Computed values

PBEsol run on Ca2NI (R-3m, no. 166), (11-20) slab, 7.5 Å thin film finished: average nearest-neighbor distance = 2.506 angstrom, film thickness measured between the outermost atomic centers = 6.761 angstrom, minimum atomic pair distance r_min = 2.223 angstrom
PBEsol run on orthorhombic NiGe (Pnma, no. 62), (001) slab, 11.5 Å thin film finished: average nearest-neighbor distance = 2.330 angstrom, film thickness measured between the outermost atomic centers = 10.27 angstrom, minimum atomic pair distance r_min = 2.315 angstrom
r2SCAN run on Sc3AlN4 (R-3m), (11-20) surface, 7.8 Å film finished: average nearest-neighbor distance = 2.076 angstrom, film thickness measured between the outermost atomic centers = 6.245 angstrom, minimum atomic pair distance r_min = 1.936 angstrom
r2SCAN run on TaTiSi4 (F222, no. 22), (110) slab, 6.2 Å thin film finished: average nearest-neighbor distance = 2.437 angstrom, film thickness measured between the outermost atomic centers = 5.637 angstrom, minimum atomic pair distance r_min = 2.366 angstrom